Si-Si cleavage by HF₂⁻(aq) in SiGe modeled as the SiH(GeH₃)(SiH₃)-SiH₃ cluster, with 3 extra explicit water molecules and 1 M etchant, via an associative route | ωB97M-V/SMD//B3LYP-D4 (remark: this method missed its lab check; the change with temperature is unreliable) | largest free energy barrier at 80 °C measured from the reactants or any preceding minimum: 130.8 kJ/mol | log₁₀(k_TST/s⁻¹) per bond (80 °C, [etchant] = 1 M): -6.5
α-cristobalite SiO₂(101) slab with single (Q3) silanols at a coverage of 4.9 nm⁻², Zr atom (in Cl3H2HfO3Zr; bonded to 2 O and 3 Cl) of the adsorbed product of the step Hf-O-H* + ZrCl4 → Hf-O-ZrCl3* + HCl (earlier: HfCl4 binds at O-H and loses Cl as HCl, then H2O replaces the grafted group's Cl with OH, releasing HCl (three times)), surface coverage 0.61 nm⁻² | r2SCAN ΔSCF on r2SCAN+rVV10 geometries (remark: its lab check passed, but had no case like this; its calibration, in a metal, may not carry over; the product may have lower forms; less sure for a transition metal in a compound) | Zr 3d5/2 binding energy (referenced to the vacuum level of the adsorbate-free surface, calibrated to one measured line): 188.20 eV
monoclinic hafnium(IV) oxide (P2₁/c), substitutional nitrogen on the oxygen site (NO), charge 0, spin 1/2, on the O site with 3 Hf at a mean 2.08 Å, about C1 symmetry, nucleus: O with 3 Hf at 2.05 to 2.13 Å, 2.79 Å from the atom with the most spin | DD-PBE0 on HSE06 geometries (remark: this charge is never the stable one) | a_iso(¹⁷O): -6.57 MHz | ¹⁷O anisotropic hfi parameter (A∥ − a)/2: -4.58 MHz | eQV_zz/h at the ¹⁷O nucleus: -0.57 MHz | net spin within the atom's Voronoi cell: 0.027 electrons
slab model of the orthorhombic Pca21 Hf₀.₅Zr₀.₅O₂ (101) surface (free-standing, 8 cation layers), c is the polar axis, cation planes alternate between Hf and Zr, per 1×2 cell of 74 Å²: 1 × F⁻ addition on the positive surface, 1 × O-to-F exchange on the negative surface | one-shot HSE06 on r2SCAN+rVV10 orbitals and geometries (remark: not checked against measurements; includes the effect of the field from its faces' net charge) | surface excess energy per unit area, averaged over the top and bottom surfaces and referenced to the crystal and free HF and H₂O at 0 K: 1.306 J m-2 | formation energy relative to bulk monoclinic P21/c and gas-phase HF and H₂O at 0 K: 441.3 meV per cation | formation energy per surface charge pair from the bare film and HF, with H₂O as byproduct (negative values are favorable): -4.563 eV